DFT results

[B2GP-PLYP-D3(BJ)//ωB97X-D3(BJ)] electron-impact fragmentation of SiBr2I gas into the cation SiBr2⁺ and the atomic anion I⁻ (remark: not checked against measurements): thermochemical reaction threshold ΔE(0 K) = 7.73 eV
[PBEsol + Boltzmann transport with a constant relaxation time] Sr3Al2Sn2 (Immm, no. 71), r2SCAN-relaxed structure, a < b < c (remark: the same calculation in r2SCAN missed its lab check on Hall coefficients for a constant mean free path; a component's sign depends on the scattering that is assumed; so anisotropic that a polycrystal's value can lie far from the mean): weak-field ordinary Hall coefficient at 295 K with the magnetic field along the a axis = 1.84 ×10⁻¹⁰ m³/C, normal Hall coefficient at 295 K (low field along b, negative for n-type conduction) = -2.17 ×10⁻¹⁰ m³/C, low-field ordinary Hall coeff. (295 K, B ∥ c, n-type negative) = 5.33 ×10⁻¹⁰ m³/C, ordinary Hall coefficient R_0 in the weak-field limit at 295 K, averaged over directions (negative for electron-like carriers) = 1.67 ×10⁻¹⁰ m³/C
[r²SCAN] a-In–Ga–Zn–O with cation ratio In:Ga:Zn = 1:4:1, Zn atom (bonded to 5 O; 2.92 Å from the defect) at an O vacancy holding one H (charge +1; as H on metal; the missing O was bonded to 3 Ga; nearest metals Ga at 1.8 Å, Ga at 2.0 Å, Ga at 2.2 Å, Ga at 3.1 Å and Zn at 3.1 Å) (remark: not checked against measurements; a learned potential made the glass; without the cell's charged background, about 0.2 eV higher per unit of positive charge; with the core hole its sign may differ): Zn 1s XPS binding energy shift (initial-state approximation) referenced to the mean of all Zn sites in the defect-free film = -0.10 eV, defect-induced initial-state shift in the Zn 1s binding energy of the same atom = 0.03 eV
[r2SCAN+rVV10] amorphous Si4O5N2, one NO molecule, at one cell's bottleneck, in a ring of 8 Si, 3 N and 5 O atoms, centred 1.97 Å from the nearest atom of the undisturbed glass, closest contact O to O 2.41 Å (remark: a learned potential made the glass; the search can miss sites where the gas takes an electron or reacts): hop length = 3.6 Å, largest net host-atom displacement for the hop across the barrier = 0.6 Å, single-jump E_a from the less stable side (coarser settings) = 0.19 eV, E_TS − E(deeper site) for that single hop at coarser settings = 0.89 eV
[HSE06 on r2SCAN+rVV10 geometries] Sc_Al + O_N complex at the (10-10)-plane 180° domain wall in wurtzite AlN, inversion boundary IDB* with zigzag structure, defect charge state +1, located at (0.333, 0.667, 0) and (0.333, 0.667, -0.5) of the paraelectric parent cell, periodic wall area 93 Å² per defect, wall moved without bending (remark: not checked against measurements; uncorrected for its images' field, which can attract the wall): barrier to the wall stepping through the defect in the more favorable direction = 3.212 eV, harder-direction activation barrier for a domain-wall step across the defect = 3.405 eV, overall energy barrier for the domain wall to pass the defect, easier direction = 3.405 eV, largest overall uphill energy for the domain wall to get past the defect, harder of the two directions = 3.418 eV
[rev-vdW-DF2//r2SCAN+rVV10] otherwise H-saturated Si(110), reaction BCl3(g) → BCl2* + Cl* (dissociative adsorption) at two bonded surface atoms (bare Si and bare Si), periodic surface cell, 1.25 nm² (remark: not checked against measurements): pre-reaction adsorption energy, negative when bound = -0.36 eV, reaction energy with the separated reactants as the zero of energy, to the product = -2.11 eV
[harmonic transition-state theory on r2SCAN+rVV10//rev-vdW-DF2] the reaction Ru(C2H5)Cp(CO)2* → Ru(C2H5)Cp(CO)* + CO* on Ru(0001) precovered with 7.5 H per nm², 1.59 nm² cell (remark: the same calculation in rev-vdW-DF2 missed its lab check on clean surfaces' barriers; may be too fast, as any rise to the separated fragments isn't counted): decadic logarithm of the forward rate coefficient in s⁻¹ at 200 °C = 12.5, decadic logarithm of the forward rate coefficient in s⁻¹ at 300 °C = 12.7, decadic logarithm of the forward rate coefficient in s⁻¹ at 400 °C = 12.8, log10 of the reactive uptake coefficient at 300 °C, excluding site blocking by the layer = 0.0
[r²SCAN] a-InGaZnO4 (cooling rate 270 K/ps), O atom (bonded to 1 In, 1 Ga and 2 Zn; 3.86 Å from the defect) at interstitial H (charge -1; as H on metal; nearest metals Zn at 1.7 Å, In at 2.0 Å, Zn at 2.1 Å, Ga at 2.7 Å and Ga at 3.4 Å) (remark: such values missed their lab check; a learned potential made the glass; usually not the lowest form at this charge): ¹⁷O NMR quadrupolar coupling parameter C_Q = -2.21 MHz, electric field gradient asymmetry parameter = 0.59